[r2SCAN] Pd2MnMg (#123): states at the Fermi level = 0.28 per eV per atom
[r²SCAN+U] MnNbF6 (Fm-3m): distance to the next valence band of its spin = 2.29 eV
[r²SCAN+rVV10] CdTmKBr6 (#163): electron mass (in the ab plane) = 0.59 m_e, electron mass (along c) = 3.2 m_e
[r²SCAN+rVV10] Sn3CaSe4 (#65): mean Bader basin volume (Ca) = 14.1 Å³, mean Bader basin volume (Sn) = 23.6 Å³, mean Bader basin volume (Se) = 32.5 Å³